First-principles data

HSE predicts that Ca2AlIn3O8 [Pm, monoclinic] has an elastic Debye temperature θD of 405.8 K. GGA-PBEsol predicts that Sr5BaO6 [C2/m] has an elastic Debye temperature θD of 405.8 K. HSE predicts that ScMgAl [Imma, orthorhombic] has an elastic Debye temperature θD of 514.4 K. HSE gives MoMnAl [I4mm, tetragonal] an elastic Debye temperature θD of 573.8 K. GGA-PBEsol gives K4AuHCl2 [P2/m] an elastic Debye temperature θD of 177.8 K. PBE0 predicts that BaSrCdP2 [Cmc2_1, orthorhombic] has an elastic Debye temperature θD of 269.0 K. GGA-PBEsol predicts that CaZnAl2 [R-3m, rhombohedral] has an elastic Debye temperature θD of 378.6 K. GGA-PBEsol predicts that Sn3PbSi2 [Imm2] has an elastic Debye temperature θD of 225.5 K. GGA-PBEsol predicts that VNbMo6 [Amm2, orthorhombic] has an elastic Debye temperature θD of 466.6 K. GGA-PBEsol gives RaMgPH [P3m1, trigonal] an elastic Debye temperature θD of 265.4 K. GGA-PBEsol gives FrInO2 [I-42d, tetragonal] an elastic Debye temperature θD of 184.3 K. GGA-PBEsol gives AlNbO4 [Pnc2] an elastic Debye temperature θD of 615.8 K. GGA-PBEsol predicts that CdGaPSe [R3m, rhombohedral] has an elastic Debye temperature θD of 279.3 K. GGA-PBEsol gives TaTiN2 [Pmc2_1, orthorhombic] an elastic Debye temperature θD of 414.1 K. GGA-PBEsol predicts that BeZn2SeTe2 [P3m1, trigonal] has an elastic Debye temperature θD of 267.4 K. GGA-PBEsol predicts that Nb2WMo [P4mm, tetragonal] has an elastic Debye temperature θD of 365.5 K.